Relaxed structures from a DFT study of Al(C2H5)3 adsorbed on Al-terminated γ-TiAl(110) precovered with 17.5 Al per nm²

They can include metastable forms and reference structures, such as a clean host or a free molecule. Learned potentials proposed many of the starting structures, and made any amorphous part.

A slab (Al73C6H15Ti36), relaxed in rev-vdW-DF2 with the first 48 atoms held:
130
Lattice="12.1905 0 0 -4.0635 11.2331 0 0 0 30" pbc="T T F"
Al 0 1.404 6
Al 4.064 1.404 6
Al 8.127 1.404 6
Al 0 4.212 6
Al 4.064 4.212 6
Al 8.127 4.212 6
Al 0 7.021 6
Al 4.064 7.021 6
Al 8.127 7.021 6
Al 0 9.829 6
Al 4.064 9.829 6
Al 8.127 9.829 6
Ti 2.032 0 7.404
Ti 6.095 0 7.404
Ti 10.159 0 7.404
Ti 2.032 2.808 7.404
Ti 6.095 2.808 7.404
Ti 10.159 2.808 7.404
Ti -2.032 5.617 7.404
Ti 2.032 5.617 7.404
Ti 6.095 5.617 7.404
Ti -2.032 8.425 7.404
Ti 2.032 8.425 7.404
Ti 6.095 8.425 7.404
Al 0 1.404 8.808
Al 4.064 1.404 8.808
Al 8.127 1.404 8.808
Al 0 4.212 8.808
Al 4.064 4.212 8.808
Al 8.127 4.212 8.808
Al 0 7.021 8.808
Al 4.064 7.021 8.808
Al 8.127 7.021 8.808
Al 0 9.829 8.808
Al 4.064 9.829 8.808
Al 8.127 9.829 8.808
Ti 2.032 0 10.212
Ti 6.095 0 10.212
Ti 10.159 0 10.212
Ti 2.032 2.808 10.212
Ti 6.095 2.808 10.212
Ti 10.159 2.808 10.212
Ti -2.032 5.617 10.212
Ti 2.032 5.617 10.212
Ti 6.095 5.617 10.212
Ti -2.032 8.425 10.212
Ti 2.032 8.425 10.212
Ti 6.095 8.425 10.212
Al 0.003 1.402 11.622
Al 4.065 1.401 11.622
Al 8.123 1.401 11.623
Al -0.001 4.209 11.614
Al 4.067 4.211 11.617
Al 8.124 4.21 11.614
Al -0.001 7.03 11.621
Al 4.064 7.03 11.621
Al 8.129 7.028 11.619
Al 0 9.828 11.629
Al 4.059 9.829 11.632
Al 8.132 9.83 11.629
Ti 2.039 0.002 13.034
Ti 6.087 0.002 13.037
Ti 2.04 2.811 13.016
Ti 6.092 2.81 13.016
Ti 10.155 2.807 13.009
Ti 2.036 5.619 12.975
Ti 6.103 5.627 12.995
Ti 10.147 5.613 12.984
Ti -2.025 8.43 13.045
Ti 6.099 8.431 13.018
Ti 6.095 11.23 13.015
Ti 2.02 8.428 13.056
Al 0.003 1.398 14.414
Al 4.066 1.405 14.421
Al 8.123 1.402 14.423
Al -0.001 4.207 14.385
Al 4.074 4.223 14.393
Al 8.119 4.213 14.398
Al -0.006 6.999 14.384
Al 4.061 7.026 14.407
Al 8.132 7.022 14.413
Al -0.004 9.832 14.394
Al 4.061 9.828 14.434
Al 8.131 9.827 14.433
Al 2.025 2.794 15.843
Al 10.154 2.77 15.849
Al 2.048 5.6 15.783
Al 6.104 5.63 15.831
Al 10.132 5.559 15.802
Al 6.095 0.01 15.889
Al 6.108 2.833 15.855
Al -2.009 8.384 15.916
Al 1.998 8.42 15.943
Al 6.1 8.421 15.859
Al -2.028 11.213 15.887
Al 6.095 11.219 15.851
Al 4.072 1.513 17.21
Al -0.007 6.848 17.186
Al -0.014 1.375 17.316
Al 8.141 1.405 17.333
Al -0.003 4.149 17.31
Al 8.134 4.209 17.326
Al 4.057 4.289 17.283
Al 4.079 7.034 17.318
Al 8.126 6.995 17.329
Al 4.091 9.838 17.332
Al 8.107 9.809 17.333
Al -0.027 9.842 17.458
H 1.461 7.915 19.32
H -0.977 8.689 19.339
C -0.147 9.394 19.547
Al 3.991 0.486 19.616
H 1.429 0.474 19.933
H 5.991 2.882 19.902
H 6.556 0.403 20.015
C 1.093 8.645 20.061
H 2.099 2.055 20.307
H 1.925 9.331 20.271
H -0.6 9.929 20.414
C 2.259 0.973 20.467
C 5.697 0.811 20.577
C 5.913 2.311 20.843
H 0.871 8.087 20.984
H 6.836 2.506 21.414
H 5.078 2.752 21.414
H 5.672 0.26 21.536
C 2.196 0.648 21.969
H -1.752 10.802 22.166
H 1.236 0.948 22.421
H 2.993 1.162 22.53

A slab (Al73C6H15Ti36), relaxed in rev-vdW-DF2 with the first 48 atoms held:
130
Lattice="12.1905 0 0 -4.0635 11.2331 0 0 0 30" pbc="T T F"
Al 0 1.404 6
Al 4.064 1.404 6
Al 8.127 1.404 6
Al 0 4.212 6
Al 4.064 4.212 6
Al 8.127 4.212 6
Al 0 7.021 6
Al 4.064 7.021 6
Al 8.127 7.021 6
Al 0 9.829 6
Al 4.064 9.829 6
Al 8.127 9.829 6
Ti 2.032 0 7.404
Ti 6.095 0 7.404
Ti 10.159 0 7.404
Ti 2.032 2.808 7.404
Ti 6.095 2.808 7.404
Ti 10.159 2.808 7.404
Ti -2.032 5.617 7.404
Ti 2.032 5.617 7.404
Ti 6.095 5.617 7.404
Ti -2.032 8.425 7.404
Ti 2.032 8.425 7.404
Ti 6.095 8.425 7.404
Al 0 1.404 8.808
Al 4.064 1.404 8.808
Al 8.127 1.404 8.808
Al 0 4.212 8.808
Al 4.064 4.212 8.808
Al 8.127 4.212 8.808
Al 0 7.021 8.808
Al 4.064 7.021 8.808
Al 8.127 7.021 8.808
Al 0 9.829 8.808
Al 4.064 9.829 8.808
Al 8.127 9.829 8.808
Ti 2.032 0 10.212
Ti 6.095 0 10.212
Ti 10.159 0 10.212
Ti 2.032 2.808 10.212
Ti 6.095 2.808 10.212
Ti 10.159 2.808 10.212
Ti -2.032 5.617 10.212
Ti 2.032 5.617 10.212
Ti 6.095 5.617 10.212
Ti -2.032 8.425 10.212
Ti 2.032 8.425 10.212
Ti 6.095 8.425 10.212
Al -0.005 1.404 11.632
Al 4.069 1.404 11.629
Al 8.128 1.405 11.629
Al -0.002 4.204 11.621
Al 4.063 4.204 11.62
Al 8.13 4.203 11.621
Al 0.003 7.023 11.614
Al 4.06 7.023 11.617
Al 8.128 7.025 11.613
Al 0.005 9.831 11.623
Al 4.063 9.832 11.623
Al 8.124 9.832 11.623
Ti 2.035 0.003 13.013
Ti 2.034 2.802 13.018
Ti 6.105 2.805 13.046
Ti -2.022 5.619 12.986
Ti 2.025 5.606 12.995
Ti 6.09 5.615 12.971
Ti -2.028 8.426 13.007
Ti 2.036 8.422 13.017
Ti 6.088 8.423 13.019
Ti 2.041 11.23 13.039
Ti 6.086 11.231 13.037
Ti 10.149 2.802 13.055
Al -0.003 1.407 14.432
Al 4.068 1.405 14.434
Al 8.126 1.402 14.395
Al -0.006 4.21 14.414
Al 4.066 4.209 14.406
Al 8.13 4.233 14.384
Al 0.007 7.019 14.397
Al 4.052 7.012 14.39
Al 8.132 7.026 14.384
Al 0.005 9.829 14.421
Al 4.061 9.828 14.424
Al 8.127 9.837 14.416
Al 2.035 0.011 15.847
Al 2.025 5.605 15.831
Al 6.076 5.647 15.775
Al -2.011 5.658 15.807
Al 6.108 8.446 15.848
Al -2.027 8.453 15.844
Al 10.157 0.021 15.894
Al 2.037 2.812 15.859
Al 6.12 2.819 15.918
Al 10.126 2.843 15.941
Al 2.022 8.405 15.858
Al 2.036 11.226 15.891
Al 8.108 4.384 17.185
Al 4.066 9.723 17.22
Al 0.03 1.423 17.331
Al 4.041 1.395 17.333
Al 0.016 4.236 17.324
Al 4.065 4.202 17.325
Al 4.073 6.946 17.28
Al -0.013 7.022 17.321
Al 8.136 7.082 17.308
Al -0.019 9.826 17.324
Al 8.152 9.859 17.316
Al 8.106 1.391 17.461
H 7.125 2.52 19.333
H 9.55 3.352 19.316
C 7.974 1.84 19.551
Al 4.047 10.751 19.634
H 2.09 8.228 19.667
H 6.138 8.423 19.841
H 6.609 10.944 19.926
H 1.493 10.704 19.968
C 9.189 2.628 20.066
H 10.034 1.966 20.299
H 7.529 1.299 20.419
C 2.335 10.239 20.515
C 5.802 10.486 20.527
C 2.1 8.727 20.651
C 6.122 9.003 20.78
H 8.942 3.2 20.974
H 1.138 8.494 21.137
H 2.891 8.241 21.245
H 7.106 8.865 21.258
H 5.373 8.529 21.435
H 2.328 10.706 21.52
H 5.793 11.035 21.488

A slab (Al73C6H15Ti36), relaxed in rev-vdW-DF2 with the first 48 atoms held:
130
Lattice="12.1905 0 0 -4.0635 11.2331 0 0 0 30" pbc="T T F"
Al 0 1.404 6
Al 4.064 1.404 6
Al 8.127 1.404 6
Al 0 4.212 6
Al 4.064 4.212 6
Al 8.127 4.212 6
Al 0 7.021 6
Al 4.064 7.021 6
Al 8.127 7.021 6
Al 0 9.829 6
Al 4.064 9.829 6
Al 8.127 9.829 6
Ti 2.032 0 7.404
Ti 6.095 0 7.404
Ti 10.159 0 7.404
Ti 2.032 2.808 7.404
Ti 6.095 2.808 7.404
Ti 10.159 2.808 7.404
Ti -2.032 5.617 7.404
Ti 2.032 5.617 7.404
Ti 6.095 5.617 7.404
Ti -2.032 8.425 7.404
Ti 2.032 8.425 7.404
Ti 6.095 8.425 7.404
Al 0 1.404 8.808
Al 4.064 1.404 8.808
Al 8.127 1.404 8.808
Al 0 4.212 8.808
Al 4.064 4.212 8.808
Al 8.127 4.212 8.808
Al 0 7.021 8.808
Al 4.064 7.021 8.808
Al 8.127 7.021 8.808
Al 0 9.829 8.808
Al 4.064 9.829 8.808
Al 8.127 9.829 8.808
Ti 2.032 0 10.212
Ti 6.095 0 10.212
Ti 10.159 0 10.212
Ti 2.032 2.808 10.212
Ti 6.095 2.808 10.212
Ti 10.159 2.808 10.212
Ti -2.032 5.617 10.212
Ti 2.032 5.617 10.212
Ti 6.095 5.617 10.212
Ti -2.032 8.425 10.212
Ti 2.032 8.425 10.212
Ti 6.095 8.425 10.212
Al 0.003 1.413 11.621
Al 4.061 1.414 11.621
Al 8.127 1.413 11.62
Al 0.005 4.213 11.632
Al 4.063 4.212 11.629
Al 8.121 4.213 11.629
Al 0.004 7.017 11.622
Al 4.064 7.018 11.623
Al 8.123 7.019 11.623
Al -0.001 9.825 11.613
Al 4.067 9.827 11.617
Al 8.125 9.827 11.614
Ti 6.1 0.002 12.971
Ti 10.166 0.011 12.995
Ti 6.086 2.812 13.046
Ti 10.157 2.815 13.018
Ti 2.041 5.619 13.037
Ti 6.087 5.62 13.039
Ti 10.156 5.613 13.013
Ti -2.035 8.424 13.007
Ti 2.039 8.427 13.019
Ti 6.091 8.427 13.017
Ti -2.042 11.231 12.986
Ti 2.041 2.814 13.055
Al 0.006 1.407 14.414
Al 4.06 1.383 14.384
Al 8.124 1.408 14.406
Al 0.003 4.21 14.432
Al 4.065 4.215 14.395
Al 8.123 4.212 14.434
Al 0.001 7.013 14.416
Al 4.067 7.022 14.424
Al 8.122 7.021 14.42
Al -0.004 9.823 14.384
Al 4.075 9.838 14.39
Al 8.121 9.831 14.397
Al 10.166 0.012 15.831
Al 10.156 5.606 15.847
Al -2.035 8.397 15.844
Al 2.02 8.404 15.848
Al -2.052 11.192 15.807
Al 2.051 11.203 15.775
Al 2.065 2.774 15.942
Al 6.071 2.798 15.918
Al 10.155 2.805 15.859
Al 2.034 5.596 15.894
Al 6.092 5.624 15.89
Al 6.106 8.445 15.857
Al 4.083 1.233 17.186
Al 4.062 7.127 17.219
Al -0.015 1.381 17.324
Al 8.126 1.415 17.325
Al -0.029 4.194 17.332
Al 8.15 4.222 17.333
Al -0.024 6.991 17.316
Al 8.148 7.024 17.323
Al -0.008 9.768 17.308
Al 8.141 9.828 17.321
Al 4.054 9.905 17.28
Al 4.087 4.227 17.461
H 2.649 2.265 19.322
H 5.07 3.099 19.331
C 4.222 3.78 19.551
Al 4.086 6.102 19.633
H 6.038 8.626 19.662
H 1.999 8.431 19.843
H 1.523 5.911 19.93
H 6.64 6.15 19.963
C 3.008 2.994 20.068
H 2.161 3.656 20.297
H 4.669 4.321 20.417
C 2.333 6.368 20.529
C 5.799 6.615 20.511
C 6.034 8.127 20.646
C 2.016 7.852 20.782
H 3.254 2.428 20.981
H 6.999 8.361 21.126
H 5.246 8.612 21.244
H 1.033 7.992 21.262
H 2.767 8.325 21.434
H 2.344 5.82 21.49
H 5.808 6.149 21.517

A slab (Al73C6H15Ti36), relaxed in rev-vdW-DF2 with the first 48 atoms held:
130
Lattice="12.1905 0 0 -4.0635 11.2331 0 0 0 30" pbc="T T F"
Al 0 1.404 6
Al 4.064 1.404 6
Al 8.127 1.404 6
Al 0 4.212 6
Al 4.064 4.212 6
Al 8.127 4.212 6
Al 0 7.021 6
Al 4.064 7.021 6
Al 8.127 7.021 6
Al 0 9.829 6
Al 4.064 9.829 6
Al 8.127 9.829 6
Ti 2.032 0 7.404
Ti 6.095 0 7.404
Ti 10.159 0 7.404
Ti 2.032 2.808 7.404
Ti 6.095 2.808 7.404
Ti 10.159 2.808 7.404
Ti -2.032 5.617 7.404
Ti 2.032 5.617 7.404
Ti 6.095 5.617 7.404
Ti -2.032 8.425 7.404
Ti 2.032 8.425 7.404
Ti 6.095 8.425 7.404
Al 0 1.404 8.808
Al 4.064 1.404 8.808
Al 8.127 1.404 8.808
Al 0 4.212 8.808
Al 4.064 4.212 8.808
Al 8.127 4.212 8.808
Al 0 7.021 8.808
Al 4.064 7.021 8.808
Al 8.127 7.021 8.808
Al 0 9.829 8.808
Al 4.064 9.829 8.808
Al 8.127 9.829 8.808
Ti 2.032 0 10.212
Ti 6.095 0 10.212
Ti 10.159 0 10.212
Ti 2.032 2.808 10.212
Ti 6.095 2.808 10.212
Ti 10.159 2.808 10.212
Ti -2.032 5.617 10.212
Ti 2.032 5.617 10.212
Ti 6.095 5.617 10.212
Ti -2.032 8.425 10.212
Ti 2.032 8.425 10.212
Ti 6.095 8.425 10.212
Al 0.004 1.403 11.617
Al 4.061 1.402 11.613
Al 8.127 1.401 11.614
Al 0 4.222 11.622
Al 4.065 4.22 11.619
Al 8.126 4.222 11.621
Al -0.005 7.02 11.632
Al 4.069 7.022 11.63
Al 8.127 7.02 11.629
Al -0.004 9.826 11.623
Al 4.067 9.827 11.622
Al 8.128 9.826 11.622
Ti 2.028 0.002 13.016
Ti 6.091 -0.001 13.009
Ti 10.167 0.003 13.018
Ti 2.039 2.819 12.996
Ti 6.083 2.805 12.983
Ti 10.164 2.811 12.975
Ti 2.037 5.624 13.018
Ti 6.102 5.623 13.045
Ti -2.039 8.428 13.036
Ti 2.032 8.422 13.014
Ti 6.103 8.428 13.036
Ti 10.147 5.621 13.056
Al 0.011 1.415 14.394
Al 4.055 1.405 14.397
Al 8.126 1.399 14.385
Al -0.002 4.218 14.408
Al 4.069 4.214 14.414
Al 8.121 4.192 14.383
Al -0.002 7.019 14.433
Al 4.068 7.02 14.435
Al 8.123 7.024 14.394
Al -0.004 9.827 14.422
Al 4.066 9.824 14.413
Al 8.131 9.831 14.421
Al 2.04 2.822 15.832
Al 6.068 2.752 15.8
Al 10.175 2.789 15.785
Al 2.03 8.41 15.849
Al 2.025 11.196 15.847
Al 6.09 11.216 15.848
Al 2.047 0.025 15.853
Al 2.037 5.612 15.86
Al 6.117 5.579 15.915
Al 10.124 5.611 15.942
Al -2.029 8.435 15.886
Al 6.099 8.407 15.89
Al 8.119 4.038 17.183
Al 8.15 9.937 17.212
Al 8.122 1.341 17.309
Al 4.072 1.402 17.326
Al -0.006 1.479 17.286
Al 0.016 4.225 17.318
Al 4.064 4.188 17.33
Al 0.028 7.03 17.333
Al 4.044 7.003 17.337
Al 0.015 9.831 17.333
Al 4.04 9.8 17.311
Al 8.097 7.039 17.454
H 9.587 5.111 19.298
H 7.144 5.876 19.329
C 7.973 6.581 19.543
Al 8.029 8.898 19.617
H 5.637 9.86 19.601
H 1.962 0.028 19.874
C 9.215 5.829 20.047
H -1.606 8.77 20.036
H -2.146 6.515 20.269
H 7.523 7.102 20.418
C 6.281 9.457 20.405
H 5.16 7.579 20.596
C -2.456 9.213 20.587
C -2.195 10.71 20.826
H 8.992 5.258 20.962
H 6.522 10.334 21.037
C 5.491 8.425 21.222
H -1.265 10.886 21.392
H -3.014 11.185 21.39
H -2.499 8.681 21.556
H 4.584 8.859 21.673
H 6.088 8.004 22.049

A slab (Al73C6H15Ti36), relaxed in rev-vdW-DF2 with the first 48 atoms held:
130
Lattice="12.1905 0 0 -4.0635 11.2331 0 0 0 30" pbc="T T F"
Al 0 1.404 6
Al 4.064 1.404 6
Al 8.127 1.404 6
Al 0 4.212 6
Al 4.064 4.212 6
Al 8.127 4.212 6
Al 0 7.021 6
Al 4.064 7.021 6
Al 8.127 7.021 6
Al 0 9.829 6
Al 4.064 9.829 6
Al 8.127 9.829 6
Ti 2.032 0 7.404
Ti 6.095 0 7.404
Ti 10.159 0 7.404
Ti 2.032 2.808 7.404
Ti 6.095 2.808 7.404
Ti 10.159 2.808 7.404
Ti -2.032 5.617 7.404
Ti 2.032 5.617 7.404
Ti 6.095 5.617 7.404
Ti -2.032 8.425 7.404
Ti 2.032 8.425 7.404
Ti 6.095 8.425 7.404
Al 0 1.404 8.808
Al 4.064 1.404 8.808
Al 8.127 1.404 8.808
Al 0 4.212 8.808
Al 4.064 4.212 8.808
Al 8.127 4.212 8.808
Al 0 7.021 8.808
Al 4.064 7.021 8.808
Al 8.127 7.021 8.808
Al 0 9.829 8.808
Al 4.064 9.829 8.808
Al 8.127 9.829 8.808
Ti 2.032 0 10.212
Ti 6.095 0 10.212
Ti 10.159 0 10.212
Ti 2.032 2.808 10.212
Ti 6.095 2.808 10.212
Ti 10.159 2.808 10.212
Ti -2.032 5.617 10.212
Ti 2.032 5.617 10.212
Ti 6.095 5.617 10.212
Ti -2.032 8.425 10.212
Ti 2.032 8.425 10.212
Ti 6.095 8.425 10.212
Al 0 1.413 11.62
Al 4.066 1.413 11.621
Al 8.124 1.413 11.621
Al -0.006 4.213 11.629
Al 4.068 4.213 11.632
Al 8.126 4.212 11.629
Al -0.004 7.019 11.623
Al 4.067 7.017 11.623
Al 8.128 7.018 11.623
Al -0.002 9.827 11.614
Al 4.062 9.825 11.613
Al 8.131 9.827 11.617
Ti 2.039 0.011 12.995
Ti 10.164 0.001 12.971
Ti 2.03 2.814 13.018
Ti 10.15 2.812 13.046
Ti 2.028 5.613 13.013
Ti 6.105 5.618 13.037
Ti 10.15 5.619 13.039
Ti -2.036 8.427 13.017
Ti 2.029 8.423 13.007
Ti 6.102 8.427 13.019
Ti 2.022 11.23 12.986
Ti 6.105 2.814 13.055
Al -0.003 1.407 14.406
Al 4.07 1.407 14.414
Al 8.124 1.383 14.384
Al -0.004 4.212 14.434
Al 4.066 4.209 14.432
Al 8.129 4.215 14.395
Al -0.005 7.02 14.421
Al 4.064 7.013 14.416
Al 8.13 7.022 14.424
Al -0.007 9.831 14.398
Al 4.059 9.823 14.384
Al 8.139 9.838 14.39
Al 2.039 0.011 15.831
Al 2.03 5.605 15.847
Al 2.028 8.396 15.844
Al 6.083 8.403 15.848
Al 2.011 11.192 15.807
Al 6.115 11.202 15.775
Al 2.027 2.804 15.859
Al 6.128 2.773 15.941
Al 10.135 2.797 15.917
Al 6.098 5.595 15.894
Al 10.155 5.623 15.89
Al -2.022 8.444 15.858
Al 8.146 1.232 17.185
Al 8.125 7.125 17.22
Al -0.002 1.414 17.326
Al 4.048 1.381 17.325
Al 0.023 4.221 17.333
Al 4.035 4.194 17.332
Al 0.021 7.023 17.324
Al 4.04 6.991 17.316
Al 0.014 9.827 17.321
Al 4.056 9.768 17.308
Al 8.118 9.903 17.28
Al 8.152 4.225 17.463
H 6.722 2.259 19.324
H 9.142 3.091 19.326
C 8.296 3.773 19.55
Al 8.153 6.101 19.636
H -2.079 8.622 19.659
H 5.592 5.898 19.936
H 6.053 8.42 19.851
H -1.482 6.148 19.973
C 7.084 2.986 20.07
H 6.238 3.647 20.304
H 8.746 4.313 20.415
C 6.4 6.358 20.534
C -2.325 6.616 20.515
C -2.09 8.128 20.646
C 6.077 7.84 20.789
H 7.334 2.417 20.98
H -1.127 8.363 21.131
H -2.881 8.617 21.236
H 5.095 7.975 21.273
H 6.828 8.317 21.439
H 6.416 5.809 21.494
H 9.87 6.154 21.523
